First-principles data

At the r2SCAN level, TiIrZnAl in F-43m (remark: signs depend on the cell's orientation) shows a NLO coefficient d14 of -176 pm/V.
According to r²SCAN + SOC, hole-type charge carriers in CaMo2O7 in P21, no. 4 (remark: The holes are so heavy that they may hop rather than move in bands, which the calculation assumes) has a (PF/τ)_max (300 K) of 1.3 ×10¹⁰ W/(m K² s), a (PF/τ)_max (600 K) of 1.4 ×10¹⁰ W/(m K² s) and a (PF/τ)_max (900 K) of 1.6 ×10¹⁰ W/(m K² s).
At the HSE06 + SOC level, hole-type charge carriers in BaAg2ZrS4 in I222, no. 23 shows a (PF/τ)_max (300 K) of 2.6 ×10¹⁰ W/(m K² s), a (PF/τ)_max (600 K) of 7.2 ×10¹⁰ W/(m K² s) and a (PF/τ)_max (900 K) of 13 ×10¹⁰ W/(m K² s).
At the r²SCAN+rVV10 level, Ba3TlBr in P21/m (at 300 K) shows a median mean free path of heat carriers of 8.5 nm, a median phonon group velocity (heat-carrying modes) of 1.1 km/s and a thermal-conductivity-weighted median phonon lifetime of 7.0 ps.
According to r2SCAN, zinc-blende ZnS (remark: signs depend on the cell's orientation) has an ionic contribution to the Pockels coefficient r41 of -0.46 pm/V.
According to r²SCAN+U, MgMnAsO6 in P-31c (remark: without LO-TO splitting) has a highest optical phonon frequency at Γ of 710 cm-1.
At the HSE06 level, La2AgCuO2Se2 in P-4m2 shows a high-frequency dielectric constant ε_∞ of 6.37, an optical refractive index of 2.52, a n_max − n_min of 0.120, an optical reflectivity at photon energies below E_g of 0.187 and a clamped-ion polarisability of 23.5 Å³ per formula unit.
At the r²SCAN+rVV10 level, BaSeF in C2/m shows a volume per atom of 24.1 Å³ per atom.
According to r2SCAN, Pd2ZrO6 in P-31m, no. 162 (at 600 K) has a κ_L along a of 12 W/m·K, a κ_ph ∥ b of 12 W/m·K and a κ_ph ∥ c of 8.1 W/m·K.
According to r²SCAN+U, rubidium hexafluoronickelate(IV) in Fm-3m, no. 225 has a static dielectric constant κ of 4.6.
At the r2SCAN level, Ni8GeSi7 in P-1 (at 600 K) (remark: metallic, and in good metals electrons carry most of the heat; the lattice part leaves out scattering by electrons, so may be too high) shows a κ_L along a of 3.9 W/m·K, a κ_ph ∥ b of 3.8 W/m·K and a κ_ph ∥ c of 3.8 W/m·K.
According to r²SCAN+U, NiF3 in R-3 (at 300 K) has a 100 × F_cubic/F_harmonic at classical thermal displacements of 17, a percentage share of four-phonon interactions in the scattering of heat-conducting phonons of 6 and a percent of lattice heat conduction due to interband phonon tunneling of 2.
According to r2SCAN, ScInIrO6 in P-31c, no. 163 (at 600 K) has a κ_L along a of 4.9 W/m·K, a κ_ph ∥ b of 4.9 W/m·K and a κ_ph ∥ c of 4.0 W/m·K.
At the r2SCAN level, B2 ScRh in Pm-3m, no. 221 shows a root-mean-square displacement of Sc along one axis at 298 K of 0.073 angstrom and a root-mean-square displacement of Rh along one axis at 298 K of 0.070 angstrom.
According to r²SCAN+rVV10, C5H12CdCl3N in Cc, no. 9 has an upper limit of the energy barrier to polarisation reversal of 579 meV atom⁻¹ and an energy of the nonpolar reference structure relative to the polar phase of 310 meV atom⁻¹.
At the r2SCAN level, AgSiP in R3m shows a high-frequency dielectric constant ε_∞ of 11.8, an ionic dielectric constant of 0.63, an optical refractive index of 3.44, a n_max − n_min of 0.139, an optical reflectivity at photon energies below E_g of 0.302 and a clamped-ion polarisability of 11.6 Å³ per formula unit.
At the r²SCAN+rVV10 level, SrMgSe2 in R-3m, no. 166 shows a vibrational contribution to the free energy at 50 K of 26 meV atom⁻¹, a vibrational contribution to the free energy at 100 K of 21 meV atom⁻¹, a vibrational contribution to the free energy at 200 K of 0.0 meV atom⁻¹, a vibrational contribution to the free energy at 298 K of -33 meV atom⁻¹, a vibrational contribution to the free energy at 600 K of -177 meV atom⁻¹ and a vibrational contribution to the free energy at 1000 K of -428 meV atom⁻¹.
According to r2SCAN, BaCu2S2 in Pnma has a NN Cu–S separation of 2.34 angstrom and a NN Ba–S separation of 3.08 angstrom.
According to r2SCAN, La2AgS4 in P21/c, no. 14 (at 300 K) has a κ_lat of 0.63 W/m·K, a monoisotopic lattice thermal conductivity of 0.63 W/m·K, a phonon thermal conductivity κ_ph in grains of size 100 nm of 0.58 W/m·K, a thermal diffusivity due to phonons of 0.38 mm²/s, an isochoric volumetric heat capacity of 1.66 MJ/(m³ K) and a C_v-weighted anharmonic phonon linewidth as % of frequency of 5.0.
According to r2SCAN, Ca2WO5 in C2 (at 600 K) has a phonon frequency below which 50% of the heat is carried of 56 cm-1 and a phonon frequency below which 90% of the heat is carried of 383 cm-1.
At the r²SCAN + SOC level, hole-type charge carriers in BeZnSn2As4 in I-42m, no. 121 (remark: The undoped crystal's own electrons and holes change the coefficient by 10 μV/K or more up to 10¹⁸ per cm³ at 600 K and up to 10¹⁹ at 900 K, and the second set's often at heavier doping and lower temperature too. Those values, of which some even have their sign reversed, hang on the gap, and on giving electrons and holes the same relaxation time. r2SCAN usually makes a gap too narrow. HSE06 gives these bands a gap of 0.73 eV) shows a peak relaxation-time-normalized power factor at 300 K with S at least 100 μV K⁻¹ in absolute value of 5.0 ×10¹⁰ W/(m K² s) and a peak relaxation-time-normalized power factor at 600 K with S at least 100 μV K⁻¹ in absolute value of 26 ×10¹⁰ W/(m K² s).
According to r2SCAN, Nd3MnAlS7 in P63, no. 173 has a root-mean-square displacement of Nd along one axis at 298 K of 0.091 angstrom, a root-mean-square displacement of Mn along one axis at 298 K of 0.101 angstrom, a root-mean-square displacement of Al along one axis at 298 K of 0.089 angstrom and a root-mean-square displacement of S along one axis at 298 K of 0.091 angstrom.
According to HSE06 + SOC, Y2ScN3 in P-3m1, no. 164 has a Seebeck coefficient at zero doping and T = 600 K of -335 uV/K and a Seebeck coefficient at zero doping and T = 900 K of -228 uV/K.
At the r2SCAN level, Sm3SbO7 in Cmcm, no. 63 (remark: without LO-TO splitting) shows a highest optical phonon frequency at Γ of 757 cm-1.
According to r²SCAN+rVV10 and r²SCAN, ordered Hg0.5Cd0.5S in Pna21, no. 33 has an electron polaron coupling constant α of 0.463, a polaron binding energy for electrons of 13 meV, an electron effective mass including polaronic renormalisation of 0.094 m0, an α_h of 1.30, a polaron binding energy E_p (holes) of 36 meV and a mean energy of the longitudinal polar phonons of 27 meV.
At the HSE06 level, holes in ErAs in Fm-3m shows a Seebeck coefficient S at T = 300 K and doping concentration 1e+18 cm⁻³ of -6 uV/K, a Seebeck coefficient S at T = 300 K and doping concentration 1e+19 cm⁻³ of -6 uV/K, a Seebeck coefficient S at T = 300 K and doping concentration 1e+20 cm⁻³ of -4 uV/K and a Seebeck coefficient S at T = 300 K and doping concentration 1e+21 cm⁻³ of 14 uV/K.
According to r2SCAN, Ag2CdGeS4 in Pna21, no. 33 has a CBM shift per unit temperature at 300 K excluding lattice expansion of -0.13 meV/K, a zero-point renormalization of the conduction band minimum at fixed lattice parameters of -39 meV and a phonon-induced CBM shift at T = 300 K in a fixed cell of -63 meV.
According to r²SCAN+U, ZnFeRhO4 in Imma has a root-mean-square displacement of Zn along one axis at 0 K of 0.041 angstrom, a root-mean-square displacement of Fe along one axis at 0 K of 0.040 angstrom, a root-mean-square displacement of Rh along one axis at 0 K of 0.029 angstrom and a root-mean-square displacement of O along one axis at 0 K of 0.051 angstrom.
According to r²SCAN+rVV10, Cs2Pd3Te4 in Fmmm (at 300 K) has a κ_L along a of 1.3 W/m·K, a κ_ph ∥ b of 1.2 W/m·K and a κ_ph ∥ c of 0.37 W/m·K.
According to r2SCAN, Sc3IrZn3Ge2 in P-62m, no. 189 has a superconducting transition temperature for μ* = 0.10 of 1.3 K and a superconducting transition temperature for μ* = 0.16 of 0.30 K.
According to r2SCAN, Fe2Al9 in P21/c, no. 14 has a mean force-constant self-term for Fe of 219 N/m and a mean force-constant self-term for Al of 113 N/m.
At the r2SCAN level, CaHf(SO4)3 in R3c, no. 161 shows a static dielectric constant κ of 6.6.